Computed values

PdIrSi2 in Pmc21
functional: DFT-r2SCAN
per-atom electron population of the occupied Ir(5d) states: 8.1
normalized first moment of the occupied Ir 5d projected density of states about EF: -3.85 eV
per-atom electron population of the occupied Pd(4d) states: 9.2
normalized first moment of the occupied Pd 4d projected density of states about EF: -4.47 eV
per-atom electron population of the occupied Si(3p) states: 2.7
normalized first moment of the occupied Si 3p projected density of states about EF: -4.59 eV

Ag7Mg2 in Cmcm
functional: DFT-r2SCAN
per-atom electron population of the occupied Ag(4d) states: 9.9
normalized first moment of the occupied Ag 4d projected density of states about EF: -5.00 eV

Pu3PdK4O12 in Im-3m
functional: r2SCAN+U
per-atom electron population of the occupied K(3p) states: 6.0
potassium 3p band centre (filled states only, valence band top at zero): -12.30 eV
per-atom electron population of the occupied Pd(4d) states: 8.4
palladium 4d band centre (filled states only, valence band top at zero): -2.39 eV
per-atom electron population of the occupied Pu(6d) states: 1.6
plutonium 6d band centre (filled states only, valence band top at zero): -3.77 eV

Ca2PoF2 in I4/mmm
functional: DFT-r2SCAN
per-atom electron population of the occupied Po(6p) states: 5.3
polonium 6p band centre (filled states only, valence band top at zero): -2.12 eV
per-atom electron population of the occupied F(2p) states: 5.8
fluorine 2p band centre (filled states only, valence band top at zero): -6.99 eV

Al2AuCr in P4/mmm
functional: DFT-r2SCAN
per-atom electron population of the occupied Cr(3d) states: 5.2
normalized first moment of the occupied Cr 3d projected density of states about EF: -2.03 eV
per-atom electron population of the occupied Au(5d) states: 9.5
normalized first moment of the occupied Au 5d projected density of states about EF: -6.10 eV
per-atom electron population of the occupied Al(3p) states: 2.4
normalized first moment of the occupied Al 3p projected density of states about EF: -4.32 eV

Y3IrO in Cmcm
functional: DFT-r2SCAN
per-atom electron population of the occupied Y(4d) states: 1.9
normalized first moment of the occupied Y 4d projected density of states about EF: -2.38 eV
per-atom electron population of the occupied Ir(5d) states: 8.1
normalized first moment of the occupied Ir 5d projected density of states about EF: -2.71 eV
per-atom electron population of the occupied O(2p) states: 4.9
normalized first moment of the occupied O 2p projected density of states about EF: -5.52 eV

TiLaO3Br in C2/m
functional: DFT-r2SCAN
per-atom electron population of the occupied O(2p) states: 4.8
oxygen 2p band centre (filled states only, valence band top at zero): -1.83 eV
per-atom electron population of the occupied Br(4p) states: 5.4
bromine 4p band centre (filled states only, valence band top at zero): -1.11 eV

CeFr3F6 in C2/m
functional: r2SCAN+U
per-atom electron population of the occupied Ce(5d) states: 1.0
cerium 5d band centre (filled states only, valence band top at zero): -5.79 eV
per-atom electron population of the occupied Ce(4f) states: 1.2
cerium 4f band centre (filled states only, valence band top at zero): -0.48 eV
per-atom electron population of the occupied F(2p) states: 5.7
fluorine 2p band centre (filled states only, valence band top at zero): -5.24 eV

marinite Li2FeS2O8
functional: r2SCAN+U
per-atom electron population of the occupied Fe(3d) states: 6.2
iron 3d band centre (filled states only, valence band top at zero): -3.27 eV
per-atom electron population of the occupied S(3p) states: 1.2
sulfur 3p band centre (filled states only, valence band top at zero): -7.84 eV
per-atom electron population of the occupied O(2p) states: 5.0
oxygen 2p band centre (filled states only, valence band top at zero): -4.56 eV

Ag2ReCl6 in R-3
functional: r2SCAN+rVV10
per-atom electron population of the occupied Ag(4d) states: 9.9
silver 4d band centre (filled states only, valence band top at zero): -2.16 eV
per-atom electron population of the occupied Re(5d) states: 5.0
rhenium 5d band centre (filled states only, valence band top at zero): -3.25 eV
per-atom electron population of the occupied Cl(3p) states: 5.4
chlorine 3p band centre (filled states only, valence band top at zero): -3.35 eV

RhFeScSi2 in I-4m2
functional: DFT-r2SCAN
per-atom electron population of the occupied Sc(3d) states: 1.8
normalized first moment of the occupied Sc 3d projected density of states about EF: -2.19 eV
per-atom electron population of the occupied Fe(3d) states: 7.0
normalized first moment of the occupied Fe 3d projected density of states about EF: -1.83 eV
per-atom electron population of the occupied Rh(4d) states: 8.4
normalized first moment of the occupied Rh 4d projected density of states about EF: -3.58 eV

La3CTe in Pnma
functional: r2SCAN+rVV10
per-atom electron population of the occupied La(5d) states: 2.2
per-atom electron population of the occupied La(4f) states: 0.2
normalized first moment of the occupied La 4f projected density of states about EF: -1.72 eV
per-atom electron population of the occupied C(2p) states: 3.1
normalized first moment of the occupied C 2p projected density of states about EF: -1.82 eV
per-atom electron population of the occupied Te(5s) states: 1.6

Zr6VBi2 in P-62m
functional: DFT-r2SCAN
per-atom electron population of the occupied Bi(6p) states: 3.7
normalized first moment of the occupied Bi 6p projected density of states about EF: -3.52 eV

In2Pd3Sr2 in C2/m
functional: DFT-r2SCAN
per-atom electron population of the occupied Pd(4d) states: 9.5
normalized first moment of the occupied Pd 4d projected density of states about EF: -2.82 eV
per-atom electron population of the occupied In(5s) states: 1.4
normalized first moment of the occupied In 5s projected density of states about EF: -5.35 eV
per-atom electron population of the occupied In(5p) states: 2.2
normalized first moment of the occupied In 5p projected density of states about EF: -2.30 eV

C16H12ClNO2S in Cc
functional: r2SCAN+rVV10
per-atom electron population of the occupied N(2p) states: 3.6
nitrogen 2p band centre (filled states only, valence band top at zero): -5.86 eV
per-atom electron population of the occupied S(3p) states: 3.8
sulfur 3p band centre (filled states only, valence band top at zero): -3.31 eV
per-atom electron population of the occupied Cl(3p) states: 5.0
chlorine 3p band centre (filled states only, valence band top at zero): -3.58 eV

Mg5Ba in F-43m
functional: DFT-r2SCAN
per-atom electron population of the occupied Ba(5p) states: 6.0
normalized first moment of the occupied Ba 5p projected density of states about EF: -14.03 eV

Ir3ZrCa2 in P63/mmc
functional: DFT-r2SCAN
per-atom electron population of the occupied Zr(4d) states: 3.1
normalized first moment of the occupied Zr 4d projected density of states about EF: -2.62 eV
per-atom electron population of the occupied Ir(5d) states: 8.2
normalized first moment of the occupied Ir 5d projected density of states about EF: -2.52 eV

Nb3Ta4Ti4 in C2/m
functional: DFT-r2SCAN
per-atom electron population of the occupied Ti(3d) states: 2.8
normalized first moment of the occupied Ti 3d projected density of states about EF: -1.26 eV
per-atom electron population of the occupied Ta(5d) states: 4.1
normalized first moment of the occupied Ta 5d projected density of states about EF: -1.61 eV
per-atom electron population of the occupied Nb(4d) states: 4.5
normalized first moment of the occupied Nb 4d projected density of states about EF: -1.56 eV

Ti3ZrAs2P2 in P3m1
functional: DFT-r2SCAN
per-atom electron population of the occupied As(4p) states: 3.8
normalized first moment of the occupied As 4p projected density of states about EF: -3.31 eV
per-atom electron population of the occupied P(3p) states: 3.8
normalized first moment of the occupied P 3p projected density of states about EF: -4.12 eV

CdBiLiF6 in P-31c
functional: DFT-r2SCAN
per-atom electron population of the occupied Bi(6s) states: 1.9
bismuth 6s band centre (filled states only, valence band top at zero): -7.21 eV
per-atom electron population of the occupied Bi(6p) states: 0.9
bismuth 6p band centre (filled states only, valence band top at zero): -3.95 eV
per-atom electron population of the occupied Cd(4d) states: 9.9
cadmium 4d band centre (filled states only, valence band top at zero): -5.69 eV

Zr4Bi2AsP in P-3m1
functional: DFT-r2SCAN
per-atom electron population of the occupied Zr(4d) states: 3.1
normalized first moment of the occupied Zr 4d projected density of states about EF: -2.54 eV
per-atom electron population of the occupied Bi(6s) states: 1.6
normalized first moment of the occupied Bi 6s projected density of states about EF: -11.14 eV
per-atom electron population of the occupied Bi(6p) states: 3.6
normalized first moment of the occupied Bi 6p projected density of states about EF: -2.73 eV

In3Hg2NiY3 in P-62m
functional: DFT-r2SCAN
per-atom electron population of the occupied In(5s) states: 1.2
normalized first moment of the occupied In 5s projected density of states about EF: -5.93 eV
per-atom electron population of the occupied In(5p) states: 2.6
normalized first moment of the occupied In 5p projected density of states about EF: -2.66 eV

InCuPbCl6 in P-31c
functional: r2SCAN+rVV10
per-atom electron population of the occupied Pb(6s) states: 1.9
lead 6s band centre (filled states only, valence band top at zero): -8.06 eV
per-atom electron population of the occupied Pb(6p) states: 1.2
per-atom electron population of the occupied Cu(3d) states: 9.8
copper 3d band centre (filled states only, valence band top at zero): -0.60 eV
per-atom electron population of the occupied In(5s) states: 0.8

RbPuO3(SeO3) in P1
functional: r2SCAN+U
per-atom electron population of the occupied Se(4p) states: 2.1
selenium 4p band centre (filled states only, valence band top at zero): -4.63 eV
per-atom electron population of the occupied O(2p) states: 4.5
oxygen 2p band centre (filled states only, valence band top at zero): -2.38 eV

iron dinitride in Pnnm
functional: DFT-r2SCAN
per-atom electron population of the occupied Fe(3d) states: 6.2
normalized first moment of the occupied Fe 3d projected density of states about EF: -3.02 eV
per-atom electron population of the occupied N(2p) states: 3.5
normalized first moment of the occupied N 2p projected density of states about EF: -5.67 eV

CuPdLaAs2 in I-4m2
functional: DFT-r2SCAN
per-atom electron population of the occupied La(5d) states: 2.1
per-atom electron population of the occupied La(4f) states: 0.2
normalized first moment of the occupied La 4f projected density of states about EF: -1.85 eV
per-atom electron population of the occupied Pd(4d) states: 9.2
normalized first moment of the occupied Pd 4d projected density of states about EF: -3.60 eV
per-atom electron population of the occupied Cu(3d) states: 9.7

PdNiLa3 in P21/m
functional: DFT-r2SCAN
per-atom electron population of the occupied Pd(4d) states: 9.2
normalized first moment of the occupied Pd 4d projected density of states about EF: -3.41 eV

TlAtO3 in R3m
functional: DFT-r2SCAN
per-atom electron population of the occupied O(2p) states: 4.9
oxygen 2p band centre (filled states only, valence band top at zero): -2.44 eV

PtLa6S5 in C2/m
functional: r2SCAN+rVV10
per-atom electron population of the occupied La(5d) states: 2.1
per-atom electron population of the occupied La(4f) states: 0.2
normalized first moment of the occupied La 4f projected density of states about EF: -2.84 eV
per-atom electron population of the occupied Pt(5d) states: 8.9
normalized first moment of the occupied Pt 5d projected density of states about EF: -3.60 eV
per-atom electron population of the occupied S(3p) states: 4.5

Hg2VO3(PO4) in Cm
functional: DFT-r2SCAN
per-atom electron population of the occupied Hg(5d) states: 9.9
mercury 5d band centre (filled states only, valence band top at zero): -4.89 eV
per-atom electron population of the occupied V(3d) states: 2.9
vanadium 3d band centre (filled states only, valence band top at zero): -3.81 eV
per-atom electron population of the occupied P(3p) states: 1.0
phosphorus 3p band centre (filled states only, valence band top at zero): -5.41 eV

K3CuZn2F9 in C2/m
functional: r2SCAN+U
per-atom electron population of the occupied F(2p) states: 5.8
fluorine 2p band centre (filled states only, valence band top at zero): -3.15 eV

CsPb2GaF8 in P-1
functional: DFT-r2SCAN
per-atom electron population of the occupied Ga(4s) states: 0.4
gallium 4s band centre (filled states only, valence band top at zero): -5.72 eV
per-atom electron population of the occupied Ga(4p) states: 0.6
gallium 4p band centre (filled states only, valence band top at zero): -4.08 eV
per-atom electron population of the occupied F(2p) states: 5.6
fluorine 2p band centre (filled states only, valence band top at zero): -2.33 eV